Calculated properties

Ti3Ta2Al2C3 (R3m), Zn on the Al site (next to 6 Al, 3 Ta and 3 Ti), 1 in 8 / HSE06 / substitution energy E_sub: 0.7 eV
ScZrRuFe (F-43m), Hf on the Zr site, 1 in 8 / PET-OMat-S (machine-learned potential) / substitution energy E_sub: -0.2 eV
La2Ru2Zn (C2/m), neutral La-on-Ru antisite, 30-atom cell / r²SCAN+SOC / electronic density of states near the Fermi level (within about 0.4 eV): 0.685 states/eV per atom
Ba2SiO2S2 (P21/m), As on the S site (5-fold site), 1 in 8 / MS2 / net spin magnetic moment per cell: 1 μ_B / largest atomic spin magnetic moment: 0.339 μ_B
L21 TaCo2Al, Pb on the Al site, 1 in 8 / PET-OMat-S (machine-learned potential) / substitution energy E_sub: 3.0 eV
SnGeC2 (Amm2) / HSE06 (remark: doubtful: it includes the strain energy of another functional's geometry) / alloy formation enthalpy from the Cmmm parent compounds GeC and SnC: 49.33 meV atom⁻¹
HfTi5C2N4 (Pmm2), Mn substituting for Ti (site 5 of 5), 1 in 20 / MACE-MPA-0 (machine-learned potential) / substitution energy E_sub: 3.3 eV
YS2 (C2/m), Zr on the Y site, 1 in 8 / OFR2 / net spin magnetic moment per cell: 0.999 μ_B / largest atomic spin magnetic moment: 0.458 μ_B